{"formula": "O on N's site in a stack of amorphous HfO2 and amorphous SiO2 between TiN(001) electrodes with 1.7 more O per nm²", "case": "4.2 Å inside the electrode from interface 1 (with the amorphous HfO2), at a site bonded to 6 Ti, 8.6×10¹³ per cm²", "xc": "PBEsol", "remark": "one site in one model; not checked against measurements", "formation energy at the metal gate Fermi level, chemical potentials from O2 and N2 molecules [eV]": -1.56}
{"formula": "the reaction Rh(cod)(Cp)* → Rh(Cp)* + cod* on Rh(111) precovered with 3.8 NH per nm²", "case": "1.57 nm² cell, cod: 1,5-cyclooctadiene", "xc": "harmonic transition-state theory on rev-vdW-DF2", "remark": "this method missed its lab check on clean surfaces' barriers; DFT didn't follow the whole path; may be too fast, as any rise to the separated fragments isn't counted", "base-10 logarithm of the forward reaction rate constant in s⁻¹ at 200 °C": -5.4, "base-10 logarithm of the forward reaction rate constant in s⁻¹ at 300 °C": -2.1, "base-10 logarithm of the forward reaction rate constant in s⁻¹ at 400 °C": 0.3, "log10 of the reactive sticking coefficient at 300 °C, neglecting site blocking by the layer": -11.4}
{"formula": "thermal ALD of NiSi2 on Si-terminated NiSi2(111) from Ni(CO)4, then SiH3Cl", "case": "doses: 10 Pa for 2 s then 100 Pa for 10 s, with 5 s purges", "xc": "a mean-field microkinetic model on RPBE//rev-vdW-DF2 (worse than guessing on published processes)", "remark": "this model missed its lab check; growth from the precursor alone may be false; the model has no sink for the precursor's carbon, so any that stays limits growth; some by-products' volatility is assumed; saturation is unsure, as dense layers rebuild the surface; no growth of NiSi2; that may be false, as this functional puts deposition too far uphill; not yet steady", "net growth per cycle of nickel at a deposition temperature of 400 °C [atoms/nm²]": 0.00, "net growth per cycle of silicon at a deposition temperature of 400 °C [atoms/nm²]": 0.0053}
{"formula": "α-cristobalite SiO2(101) with a surface Si–CH3 density of 4.9 nm⁻²", "case": "surface C atom (bonded to 3 H, and to Xe of the adsorbate; 2.0 Å above the adsorbate-free surface's top heavy atom) beside reacted XeF2 (split into CH3FXe (with CH3 from the slab, with no bond to the surface) and F (on Si)), 0.61 nm⁻² coverage", "xc": "r2SCAN ΔSCF on r2SCAN+rVV10 geometries", "remark": "its lab check passed, but had no case like this; other products may be lower", "C 1s core-electron binding energy (CEBE) from the adsorbate-free substrate's vacuum level on a scale anchored to one measured line [eV]": 290.43}
{"formula": "gas-phase DEA reaction ScCl2 + e⁻ → ScCl + Cl⁻", "xc": "r2SCAN-D4//ωB97X-D3(BJ)", "remark": "not checked against measurements; a ground state's spin is unsure", "0 K thermochemical threshold energy [eV]": 1.51}
{"formula": "gas-phase reaction Si(OiPr)4 + H2O → Si(OH)(OiPr)3 + iPrOH", "xc": "CCSD(T)//PBE0-D3(BJ)", "remark": "not checked against measurements", "reaction enthalpy ΔHr at T = 298 K [kJ/mol]": 10.7}
{"formula": "amorphous indium gallium zinc oxide with an atomic ratio of In:Ga:Zn = 1:3:6", "case": "Zn atom (neighbours O at 1.90, 1.96 and 1.99 Å; nearest metal Zn at 2.64 Å; 1.96 Å from the defect) at an O vacancy (charge +1; the missing O was bonded to 4 Zn; nearest metals Zn at 1.9 Å, Zn at 2.0 Å, Zn at 2.8 Å, Zn at 2.9 Å and Zn at 3.2 Å)", "xc": "r2SCAN", "remark": "a learned potential made the glass; this form is never the stable one in HSE06", "site-projected s spin magnetisation (PAW sphere) [electrons]": 0.053, "p spin population ρp inside the atom's PAW sphere [electrons]": 0.049, "d component of the site-projected spin magnetisation (PAW sphere) [electrons]": 0.012}
{"formula": "Si-substituted Pbca ZrO2 (antipolar orthorhombic), Si/(all cations) = 6.25%", "case": "epitaxial constraint: polar phase (111), biaxial strain +3%, orientation of lowest energy for this phase, 1 SQS, Zr30Si2O64", "xc": "r2SCAN+rVV10", "remark": "not checked against measurements", "minimum pseudocubic lattice parameter [Å]": 5.110, "bpc (apc ≤ bpc ≤ cpc) [Å]": 5.132, "maximum pseudocubic lattice parameter [Å]": 5.292}